Calculated properties

## 3-atom Cu cluster on the Al(111) surface, lowest flat-lying form
r²SCAN+rVV10 results
smallest Cu-Cu separation within the cluster: 2.44 Å
shortest distance to a surface Al atom: 2.41 Å
total Hirshfeld spin moment of the cluster: 0.0 Bohr magnetons
E_adh (vs. isolated cluster at its as-adsorbed geometry, positive if bound): 6.77 eV

## bare Ge(100), with buckled dimers (p(2×2)), surface Ge atom (bonded to 3 Ge, and to C of the adsorbate; 0.4 Å below the adsorbate-free surface's top heavy atom) beside reacted AlMe3 (split into C2H6Al (on Ge) and CH3 (on Ge)), coverage 0.78 per nm²
HSE06 ΔSCF on r²SCAN+rVV10 geometries results
remark: its lab check passed, but had no case like this; a 3p hole stands in for the 3d one; other products may be lower
Ge 3d5/2 core-level binding energy (CLBE, from the surface's pre-adsorption vacuum level, aligned to one measured peak): 33.79 eV
Ge 3d5/2 binding energy shift relative to the substrate peak: -0.03 eV

## amorphous InGaZnO4 quenched at 270 K/ps, Ga atom (bonded to 5 O; 3.77 Å from the defect) at an O vacancy holding two H (charge +2; as one H on metal and a hydroxyl; the missing O was bonded to 3 Zn; nearest metals Zn at 1.8 Å, Zn at 2.2 Å, Zn at 2.5 Å, Zn at 3.2 Å and In at 3.7 Å)
DFT (r2SCAN) results
remark: not checked against measurements; a learned potential made the glass; without the cell's charged background, about 0.2 eV higher per unit of positive charge; with the core hole its sign may differ
initial-state contribution to the Ga 1s binding energy shift from the average over Ga atoms in the defect-free film: 0.32 eV
initial-state chemical shift of the Ga 1s XPS binding energy from the same atom's defect-free value: 0.14 eV

## gaseous ZrCl4(py)⁻, doublet, anion of: tetrachloro(pyridine)zirconium
ωB97X-D3(BJ) results
vibrational zero-point energy: 2.538 eV

## gaseous RuEt(CO), name: carbonyl(ethyl)ruthenium
PBE0-D3(BJ)//ωB97X-D3(BJ) results
remark: not checked against measurements
vertical ionization potential: 7.27 eV
EA_vert: 0.66 eV

## ScF3(100) at its sixfold site, reaction Sc* + F* + Hacac(g) → Sc(acac)* + HF(g) at a top Sc atom (originally bonded to 6 F), 1.62 nm² cell
RPBE//r²SCAN+rVV10 results
remark: not checked against measurements
ΔE_rxn for the ligand-uptake step: -0.15 eV

## Si-I, Mo interstitial defect, charge +1, spin 1/2, about C3v symmetry, nucleus: Si with 4 Si at 2.34 to 2.35 Å, 4.83 Å from the atom with the most spin
hybrid DFT (HSE06) results
remark: sensitive to the k-mesh; rough, as it's sensitive to the k-mesh; the isotropic part lacks core polarization
²⁹Si HFC Axx (principal value of smallest magnitude): -32.3 MHz
²⁹Si hyperfine parameter A2 (principal values ordered by magnitude): -32.3 MHz
largest-magnitude principal component of A(²⁹Si): -57.5 MHz

## am-Ga2O3, O atom (bonded to 3 Ga; 2.99 Å from the defect) at an O vacancy (charge 0; the missing O was bonded to 3 Ga; nearest metals Ga at 1.3 Å, Ga at 1.7 Å, Ga at 2.4 Å, Ga at 3.3 Å and Ga at 3.7 Å)
LAK on r²SCAN geometries results
remark: such values missed their lab check; a learned potential made the glass
nuclear quadrupole coupling constant C_Q of ¹⁷O: 4.21 MHz

## amorphous 1:2:1 indium-gallium-zinc oxide, Ga atom (bonded to 4 O; 3.47 Å from the defect) at interstitial H (charge -1; as H on metal; nearest metals Ga at 1.7 Å, In at 2.1 Å, In at 2.4 Å, Zn at 2.8 Å and In at 3.0 Å)
DFT (r2SCAN) results
remark: not checked against measurements; a learned potential made the glass; usually not the lowest form at this charge; includes a lasting rearrangement of the glass; without the cell's charged background, about 0.2 eV higher per unit of positive charge; with the core hole its sign may differ
initial-state contribution to the Ga 1s binding energy shift from the average over Ga atoms in the defect-free film: -0.15 eV
initial-state chemical shift of the Ga 1s XPS binding energy from the same atom's defect-free value: -0.17 eV

## surface reaction CCHCHCHCO_ads → CHCHCHC_ads + CO_ads over Ni(111)
r²SCAN+rVV10//rev-vdW-DF2 results
remark: not checked against measurements
reaction energy E_rxn, non-interacting separate adsorbates: -0.56 eV

## HF* + O* → OH* + F* on Mo(111)
rev-vdW-DF2 results
F–H distance in the transition state, breaking bond: 0.95 Å
H–O distance in the transition state, forming bond: 2.31 Å
ν‡ (magnitude of the imaginary frequency, fixed slab): 277 1/cm
Bader charge on the adsorbate in the transition state (net): -1.19 e
ΔE_ZPE‡ for the forward reaction: 0.02 eV

## surface reaction Al(CH3)2Cl(a) → Al(CH3)Cl(a) + CH3(a) on Al-terminated θ-CuAl2(001) prefunctionalized with 2.2 acac groups/nm², 1.83 nm² cell, acac: acetylacetonate
harmonic transition-state theory on r²SCAN+rVV10//rev-vdW-DF2 results
remark: the same calculation in rev-vdW-DF2 missed its lab check on clean surfaces' barriers; the surface itself rearranges; the layer has a lower arrangement that the search missed; may be too fast, as any rise to the separated fragments isn't counted
log10 of the forward rate constant in s⁻¹ at 200 °C: 4.0
log10 of the forward rate constant in s⁻¹ at 300 °C: 5.4
log10 of the forward rate constant in s⁻¹ at 400 °C: 6.4

## gas-phase reaction RhCl(PF3)2 → RhCl(PF3) + PF3
a collision-limit estimate on PBE0-D3(BJ) with Lindemann falloff results
remark: not checked against measurements; spin-orbit coupling is treated only roughly; a ground state's spin is unsure; the products need a change of spin
upper-limit log10 k (k in s⁻¹) at 300 °C with 100 Pa of N2 as bath gas: 1.2

## bare (10-10) face of AlN, Si atom (bonded to 2 H and 2 Cl) of intact adsorbed SiH2Cl2, coverage 1.08 per nm²
r²SCAN+rVV10 results
remark: at best metastable, as a reacted form is lower
length of the shortest silicon–hydrogen bond: 1.46 Å
longest Si–H bond length: 1.47 Å
bond length d(Si-Cl): 2.08 Å
z coordinate relative to the highest non-hydrogen atom of the slab without adsorbate: 2.9 Å

## ZnTe (F-43m), slip by 1/2[1-10] on (111), in the shuffle set, with 10×10²⁰ free holes per cm³
DFT (r2SCAN) results
slip vector magnitude: 4.324 Å

## aniline/Ru(0001) (clean surface), coverage 0.99 per nm², intact
vdW-DF2 results
remark: the same calculation in r2SCAN+rVV10 missed its lab check
energy of adsorption, negative when adsorption is favorable: -1.22 eV

## free-standing monolayer 2H-MoS2
dielectric-dependent range-separated hybrid r²SCAN results
computed energy gap: 2.75 eV

## gas-phase dissociative ionization e⁻ + SnCl2(OMe2) → SnCl2 + Me2O⁺ + 2 e⁻
ωB97M-V//ωB97X-D3(BJ) results
remark: not checked against measurements
thermodynamic energy threshold E_thr at 0 K: 10.49 eV

## wurtzite AlN with Ca on 8.33% of the cation sites and Si on 8.33% of the cation sites, (0001) film at -3% biaxial strain, one quasi-random Al40Ca4Si4N48 cell, lowest unconstrained path found for polarization reversal in 48 formula units
HSE06 on r²SCAN+rVV10 geometries results
remark: not checked against measurements
activation barrier for ferroelectric switching: 84.4 meV per formula unit

## tetragonal (P42/nmc) Hf0.5Zr0.5O2 with La on 6.25% of the cation sites and compensating vacancies on 1.56% of the O sites, clamped to the polar phase's (111) plane at -3% biaxial strain, in its own lowest orientation, one quasi-random Hf15Zr15La2O63 cell
DFT (r2SCAN) results
remark: not checked against measurements; the tetragonal cell is distorted, and is tetragonal only on average
smallest of the three pseudocubic lattice parameters: 5.155 Å
pseudocubic lattice parameter bpc, with apc ≤ bpc ≤ cpc: 5.159 Å
max(apc, bpc, cpc): 5.392 Å

## amorphous 5:1:6 indium-gallium-zinc oxide, Zn atom (bonded to 4 O at 1.91 to 2.34 Å), defect-free, quenched sample 2
r²SCAN with semicore states results
remark: such values missed their lab check; a learned potential made the glass
⁶⁷Zn NQCC (C_Q): 33.2 MHz

## amorphous In-Zn-O with In:Zn = 1:2, Zn atom (bonded to 4 O and 1 H; to 4 O without the defect; 1.72 Å from the defect) at an O vacancy holding two H (charge 0; as two H on metals; the missing O was bonded to 2 In and 2 Zn; nearest metals Zn at 1.9 Å, In at 2.1 Å, In at 2.2 Å, Zn at 3.0 Å and Zn at 3.3 Å)
LAK on r²SCAN geometries results
remark: such values missed their lab check; a learned potential made the glass
⁶⁷Zn NQCC (C_Q): -16.9 MHz

## Cu (No. 225), in uniaxial strain normal to (110), lateral lattice held
DFT (r2SCAN) results
remark: past the first instability in r2SCAN
elastic strain energy per atom under a tensile strain of 51%: 687.0 meV/atom
elastic strain energy per atom under a tensile strain of 54%: 734.0 meV/atom
elastic strain energy per atom under a tensile strain of 57%: 781.5 meV/atom
elastic strain energy per atom under a tensile strain of 60%: 828.7 meV/atom
elastic strain energy per atom under a tensile strain of 63%: 875.5 meV/atom

## Si3Ge:B (P-4m2, [B] = 7.5×10²⁰ cm⁻³, 6.25% of Ge sites), ordered alloy, periodic array of neutral dopants, at the undoped r2SCAN lattice, no spin-orbit coupling
DFT (r2SCAN) results
remark: not checked against measurements
number of delocalised holes introduced per dopant: 1